## OH-terminated amorphous HfO<sub>2</sub> (6.7 OH nm⁻²), reaction O-H* + Hf(NO3)4 → O-Hf(NO3)3* + HNO3 at a full inhibitor layer of butanethiol (bound by BuSH + OH* → C4H9S* + H2O; 3.3 per nm²), less one molecule per cell,, 1.19 nm² of surface per supercell
rev-vdW-DF2//r2SCAN+rVV10 results
remark: not checked against measurements; a higher saddle may lie on the way; an unconfirmed saddle; one patch of a glass that a learned potential made
ΔE‡ relative to the separated reactants: -1.02 eV
barrier height measured from the adsorbed state: 0.41 eV
inhibitor-induced shift in transition-state energy (inhibited minus uninhibited surface, each at its best site): 0.11 eV

## clean (110) surface of tungsten, reaction C8H17S* → C8H17* + S* at a full inhibitor layer of 1-octanethiol (bound by OctSH → C8H17S* + ½ H2; 6.1 per nm²), 1.48 nm² of surface per supercell
RPBE//r2SCAN+rVV10 results
remark: r2SCAN+rVV10 missed its lab check on layers' densities and losses
energy barrier: 0.73 eV

## OH-terminated amorphous SiO<sub>2</sub> (4.1 OH nm⁻²), reaction O-[C3H9Si]* + Ru(EtCp)(NC4H4) → O-Ru(NC4H4)* + [C3H9Si]EtCp (Ru(EtCp)(NC4H4) = (ethylcyclopentadienyl)(pyrrolyl)ruthenium) at a full inhibitor layer of (dimethylamino)trimethylsilane (bound by SiMe3(NMe2) + H* → SiC3H9* + C2H7N; 2.8 per nm²), less one molecule per cell,, in-plane cell area 1.45 nm², pressure of the gas 10 Pa
transition-state theory on ωB97M-V//r2SCAN+rVV10 results
remark: not checked against measurements; a higher saddle may lie on the way; from a constrained structure, not a true saddle; one patch of a glass that a learned potential made; the slab has a lower form; with estimated vibrations
common logarithm of the net per-site reaction rate in s⁻¹ at 150 °C, competition from other reactions ignored: -40.0
common logarithm of the net per-site reaction rate in s⁻¹ at 250 °C, competition from other reactions ignored: -32.5
common logarithm of the net per-site reaction rate in s⁻¹ at 350 °C, competition from other reactions ignored: -27.6

## bare TiN(100) surface, reaction [C4H9S]* + RuCpEt(CO)2 → [C4H9S]Ru(C5H5)Et(CO)* + CO (RuCpEt(CO)2 = dicarbonyl(cyclopentadienyl)(ethyl)ruthenium) at a full inhibitor layer of butanethiol (bound by BuSH → C4H9S* + ½ H2; 5.6 per nm²), less one molecule per cell,, 1.78 nm² of surface per supercell
r2SCAN+rVV10 results
remark: not checked against measurements; a higher saddle may lie on the way; from a constrained structure, not a true saddle; its electronic state is in doubt; the reference layer relaxed to a lower form
barrier height measured from the adsorbed state: 3.35 eV